InGaZnO4 in the amorphous state, Zn atom (neighbours O at 1.92, 2.08 and 2.13 Å; H at 1.63 Å; nearest metal Ga at 3.14 Å; 1.63 Å from the defect) at interstitial H (charge -1; as H on metal; nearest metals Zn at 1.6 Å, Ga at 1.9 Å, Zn at 2.7 Å, Zn at 3.0 Å and Zn at 3.6 Å) | r²SCAN (remark: not checked against measurements; a learned potential made the glass; usually not the lowest form at this charge; without the cell's charged background, about 0.2 eV higher per unit of positive charge; with the core hole its sign may differ) | initial-state Zn 1s core-level binding energy shift relative to the Zn average in the defect-free film: 0.30 eV | initial-state Zn 1s core-level shift (CLS) from the same atom's binding energy in the pristine structure: 0.29 eV